First-principles data

With r2SCAN+D4, we obtain for bismuth chloride (BiCl) (#12) a frequency of ²⁰⁹Bi's highest NQR line of 285.8 MHz.
Calculations on bismuth chloride (BiCl2) (#68) with r2SCAN+D4 yield a frequency of ²⁰⁹Bi's highest NQR line of 254.3 MHz.